Calculated properties

At the MACE-MPA-0 (machine-learned potential) level, a neutral vacant B site (Va_B) in hexagonal NpB2 (space group P6/mmm, no. 191) (supercell size: 24 atoms, chemical potential limit: B-rich) shows an energy of formation of 2.62 eV. According to r2SCAN+rVV10, neutral antisite Si on the Ni sublattice (Si_Ni) in tetragonal Ni2SrSi2N (space group I4/mmm, no. 139) (30-site supercell, all Δμ = 0 relative to the elemental phases) has an energy of formation of 1.16 eV. At the r2SCAN level, a neutral vacant Au site (Va_Au) (10-fold site) in tetragonal BiAu5Mg (space group P4/mmm, no. 123) (28-site supercell, all Δμ = 0 relative to the elemental phases) shows an energy of formation of 0.68 eV. At the rVV10 level, a neutral vacant Te site (Va_Te) (site 10 of 10) in monoclinic WTa4Te10 (space group Cm, no. 8) (45-site supercell, all Δμ = 0 relative to the elemental phases) shows an energy of formation of 2.18 eV. At the r2SCAN level, a neutral vacant As site (Va_As) (site 3 of 5) in rhombohedral Al7As5Sb2 (space group R3m, no. 160) (42-site supercell, all Δμ = 0 relative to the elemental phases) shows an energy of formation of 4.63 eV. According to r2SCAN, a neutral vacant Co site (Va_Co) in orthorhombic CoRu3NbTi3 (space group Amm2, no. 38) (32-site supercell, all Δμ = 0 relative to the elemental phases) has an energy of formation of 1.89 eV. According to PBEsol, a neutral P vacancy (next to 2 Ga and 2 In) in In3GaP4 (space group I212121) (32-atom cell, from the pure elements) has an energy of formation of 2.58 eV. According to vdW-DF-cx, a neutral vacant Y site (Va_Y) in tetragonal CuIr4Y2P3 (space group P-4m2, no. 115) (40-site supercell, all Δμ = 0 relative to the elemental phases) (remark: doubtful: it includes the strain energy of another functional's geometry) has an energy of formation of 5.10 eV. According to r2SCAN+rVV10, a neutral vacant Mo site (Va_Mo) in tetragonal CrMoSc2 (space group P4mm, no. 99) (32-site supercell, all Δμ = 0 relative to the elemental phases) has an energy of formation of 2.85 eV. At the BEEF-vdW level, a neutral Au vacancy (4-fold site) in Ba2PdAu3Zn4 (space group P-4m2) (30-atom cell, from the pure elements) (remark: doubtful: it includes the strain energy of another functional's geometry) shows an energy of formation of 0.77 eV. According to HSE06, a neutral Ga interstitial (Ga_i) in triclinic Al2Ga2In3As7 (space group P1, no. 1) (28-site supercell, all Δμ = 0 relative to the elemental phases) (remark: doubtful: it includes the strain energy of another functional's geometry) has an energy of formation of 3.12 eV. According to PET-OMat-S (machine-learned potential), neutral antisite Hf on the Ti sublattice (Hf_Ti) in tetragonal Zn3Ti2Hf (space group P4/mmm, no. 123) (24-site supercell, all Δμ = 0 relative to the elemental phases) has an energy of formation of 0.06 eV. According to vdW-DF2, a neutral vacant Rh site (Va_Rh) in rhombohedral CuRh3Y2 (space group R-3m, no. 166) (24-site supercell, all Δμ = 0 relative to the elemental phases) (remark: doubtful: it includes the strain energy of another functional's geometry) has an energy of formation of 1.47 eV. According to PBEsol, a neutral C interstitial in Zr2N (space group P-3m1) (27-atom cell, N-rich) has an energy of formation of -2.17 eV. At the PBEsol level, neutral antisite Si on the C sublattice (Si_C) in trigonal GeSiC (space group P-3m1, no. 164) (24-site supercell, all Δμ = 0 relative to the elemental phases) shows an energy of formation of -0.32 eV. At the r2SCAN-L level, a neutral vacant Ca site (Va_Ca) in hexagonal Al3RhCa2 (space group P6_3/mmc, no. 194) (36-site supercell, all Δμ = 0 relative to the elemental phases) (remark: doubtful: it includes the strain energy of another functional's geometry) shows an energy of formation of 2.09 eV.